DFT results

Within AM05, the (101) surface of Nb4W5Mo in P4/mmm (12.5 Å film) (remark: doubtful: it includes the strain energy of another functional's geometry) is found to have a surface energy of 3.86 J/m2.
Within PET-OMat-S (machine-learned potential), the Pb₂SeTe(1 0 0) surface in Pmmn (17.7 Å film) is found to have a surface energy of 0.26 J/m2.
the Co₃Ni₂Pt₄(1 0 0) surface in C2/m (7.8 Å film) was studied in EAM (force field), where its surface energy equals 2.58 J/m2.
The (10-11) surface of Ag2CuAl2 in R-3m (7.4 Å film) was studied in r2SCAN (remark: doubtful: the reference from which the result counts may be unsound), where its surface energy equals 1.03 J/m2.
Within PET-OMat-S (machine-learned potential), the Co₅Ni(10-10) surface in P-62m (7.4 Å film) is found to have a surface energy of 2.61 J/m2.
the IrKS₂(11-20) surface in R-3m (9.3 Å film) was studied in r²SCAN+D3(BJ), where its surface energy equals 1.19 J/m2.
Within SevenNet-0 (machine-learned potential), the InPtSr(10-10) surface in P-62m (13.1 Å film) is found to have a surface energy of 0.53 J/m2.
the AlNOZn(1 0 0) surface in Pca2₁ (13.7 Å film) was studied in HSE06, where its surface energy equals 1.63 J/m2.
the NiTi(0 0 1) surface in P2₁/m (18.6 Å film) was studied in WC (remark: doubtful: it includes the strain energy of another functional's geometry), where its surface energy equals 1.92 J/m2.
the AgInTe₃Zr(0 1 0) surface in P2₁/m (8.2 Å film) was studied in LDA (remark: doubtful: it includes the strain energy of another functional's geometry), where its surface energy equals 0.53 J/m2.
The (100) surface of V5Ir in Cmmm (8.5 Å film) was studied in HSE06 (remark: doubtful: it includes the strain energy of another functional's geometry), where its surface energy equals 3.07 J/m2.
Within r2SCAN, the (100) surface of Ag2Zn3Ga2 in C2/m (13.0 Å film) is found to have a surface energy of 0.97 J/m2.